First-principles data

Task: estimate the HISS result for TiRhCuSn in F-43m.
Answer: calculated band-gap energy 0.24 eV

Task: estimate the r²SCAN-L result for Ti2ZnN MAX phase.
Answer: calculated band-gap energy 0.00 eV

Task: estimate the GW (G₀W₀@r²SCAN) result for SnTeS4 in P2/m.
Answer: calculated band-gap energy 1.37 eV

Q: What does r²SCAN give for monoclinic RuAgCu2 in P2/m, monoclinic (biaxially strained by +1.2% in the (001) plane)?
A: The calculated band-gap energy is 0.00 eV.

Q: What does HSE06 give for Li4IrAuIn2 in P-6m2?
A: The calculated band-gap energy is 0.00 eV.

Q: What does PBEsol give for monoclinic C6H12N2O4Sn in C2/c, monoclinic?
A: The calculated band-gap energy is 3.73 eV.

Q: What does r²SCAN give for monoclinic BaAgNiAl5 in C2/m, monoclinic?
A: The calculated band-gap energy is 0.00 eV.

Task: estimate the LDA result for monoclinic Ti3NbFe in C2/m, monoclinic.
Answer: calculated band-gap energy 0.00 eV

Q: What does HSE06+D3 give for monoclinic C8H8N2O2 in C2/c, monoclinic (P = 3 GPa)?
A: The calculated band-gap energy is 3.37 eV.

Task: estimate the TM result for tetragonal Sr2GeO4 in I4/mmm, tetragonal.
Answer: calculated band-gap energy 2.89 eV

Task: estimate the vdW-DF3-opt2 result for PbHg3SSe3 in P3m1 (-1.5% biaxial strain in the (0001) plane).
Answer: calculated band-gap energy 0.00 eV

Q: What does HSE06 give for monoclinic Ga6AlN2As5 in Cm, monoclinic (uniaxially strained by -1.2% along [010])?
A: The calculated band-gap energy is 0.78 eV.

Task: estimate the WC result for trigonal RbAgSiCl6 in P312, trigonal.
Answer: calculated band-gap energy 2.53 eV

Task: estimate the PBEsol result for tetragonal FeCo2Ni in I4/mmm, tetragonal.
Answer: calculated band-gap energy 0.00 eV

Task: estimate the HSE06 result for tetragonal CaLaAg in I4mm, tetragonal.
Answer: calculated band-gap energy 0.00 eV

Task: estimate the M06-SX result for rhombohedral CdGaAsSe in R3m, rhombohedral.
Answer: calculated band-gap energy 1.09 eV